DFT results

We ran rev-vdW-DF2 on the band of the O-H stretch of hydrogen-bonded OH bonded to Si (the 2nd highest in wavenumber of 3 such; one mode per cell) at the reacting site after the step O-H* + SiMe3(NEt2) → O-SiMe2(NEt2)* + CH4 on amorphous SiO₂ surface with 4.1 OH groups per nm² (slab model with a cell area of 1.5 nm²) (remark: one small patch, and a learned potential made the glass; the product may have lower forms) and found that its mean length of the bonds involved in the stretch is 0.995 angstrom.